crystal & space group & system & theory & remark & result \\
\hline
clean amorphous InGaZnO$_4$ surface & - & surface Ga atom (bonded to 3 O, and to N of the adsorbate; 1.8 Å below the adsorbate-free surface's top heavy atom) beside reacted Ta(NMe2)5 (split into C8H24N4Ta (on Ga and O) and C2H6N (on Ga)), adsorbed at an areal density of 0.86/nm² & PBEsol ΔSCF on r²SCAN+rVV10 geometries & its lab check passed, but had no case like this; one small patch, and a learned potential made the glass; other products may be lower & Ga 2p3/2 CLS relative to the substrate component -0.28 eV \\
α-quartz SiO2 & P3221 & Ga on Si's site next to P on Si's site, charge -1, spin 1/2, about C1 symmetry, nucleus: O with 1 Si at 1.61 Å and 1 P at 1.70 Å, 1.7 Å from the atom with the most spin & r²SCAN on HSE06 geometries & this charge is never the stable one & ¹⁷O quadrupole coupling constant -5.68 MHz; net unpaired spin inside the atomic Voronoi polyhedron 0.173 electrons \\